- amorphous In-Ga-O with In:Ga = 1:2, O atom (bonded to 2 In and 1 Ga; 3.99 Å from the defect) at an O vacancy (charge +2; the missing O was bonded to 2 In and 1 Ga; nearest metals Ga at 2.0 Å, In at 2.1 Å, In at 2.5 Å, In at 3.0 Å and In at 3.2 Å): LAK on r2SCAN geometries (remark: such values missed their lab check; a learned potential made the glass) ¹⁷O quadrupole coupling constant (C_Q) 4.55 MHz
- adsorbate-free (1-102) surface of alpha-phase Al2O3, etch step CH3Cl(g) → CH3 (on 1 O) + Cl (on 1 Al) (CH3Cl breaking its C-Cl bond), periodic slab with a lateral area of 1.22 nm²: rev-vdW-DF2//r2SCAN+rVV10 (remark: not checked against measurements) forward barrier from the adsorbed state 1.47 eV, transition-state energy relative to the separated reactants 0.76 eV, back-reaction barrier 1.83 eV
- B1 MgO, (N_O + Na_Mg) complex, charge 0, spin 1, about C2v symmetry, nucleus: Na with 5 O at 2.15 to 2.22 Å and 1 N at 2.24 Å, part of the defect, 2.24 Å from the atom with the most spin: DD-PBE0 on HSE06 geometries (remark: the isotropic part lacks core polarization) ²³Na isotropic hyperfine coupling constant 2.95 MHz, ²³Na dipolar hyperfine coupling T (A∥ = a_iso + 2T) 4.77 MHz
- wurtzite AlN, (Ca_Al + H_i) complex, charge +1, spin 1/2, about C1 symmetry, nucleus: N with 4 Al at 1.85 to 1.90 Å, 2.82 Å from the atom with the most spin: r2SCAN on HSE06 geometries ¹⁴N quadrupole coupling constant e²qQ/h 0.19 MHz, site spin magnetisation (Voronoi-cell integration) 0.063 electrons
- zircon-type HfSiO4, Fe_i diffusion, path: the lowest for long-range travel along one line, charge 0: r²SCAN (remark: the supercell may bias an open shell's anisotropy; not checked against measurements) rate of change of the diffusion barrier with equibiaxial tensile strain in the (001) plane -38 meV/%, smallest signed change in migration barrier per unit tensile strain over all orientations, uniaxial stress along [100] -26 meV/%, (∂Em/∂ε)_max over orientations, uniaxial stress along [100], tension positive -11 meV/%
- amorphous In-Ga-O with In:Ga = 3:1, O atom (bonded to 2 In and 1 Ga at 1.82 to 2.08 Å), melt-quench model no. 7, without defects: r2SCAN with semicore states (remark: such values missed their lab check; a learned potential made the glass) ¹⁷O quadrupole coupling constant (C_Q) 5.63 MHz
- H-covered GaN(0001), with one Sc atom in the nearest like top site that isn't bonded to the site, reaction H* + H* → H2(g) (recombinative desorption) at two neighbouring top atoms (Ga-H and Ga-H), fractional H surface coverage 0.75, slab supercell with 1.05 nm² surface area per side: rev-vdW-DF2//r2SCAN+rVV10 (remark: r2SCAN+rVV10 missed its lab check on barriers; the saddle may be that of another motion) activation energy from an intermediate 3.09 eV, reverse barrier from an intermediate 0.13 eV
- pristine TiN(100), surface Ti atom (bonded to 5 N, and to Al of the adsorbate; 0.2 Å below the adsorbate-free surface's top heavy atom) beside the adsorbed product of the step AlMe2(OiPr) → AlMe(OiPr)* + Me*, adsorbed at an areal density of 0.86/nm²: r2SCAN on r2SCAN+rVV10 geometries (remark: the program warned about the relaxation's electronic state; the product may have lower forms) ground-state Bader charge of Ti 1.70 e, Q_Bader of Ti (final state, incl. core-hole charge) 1.32 e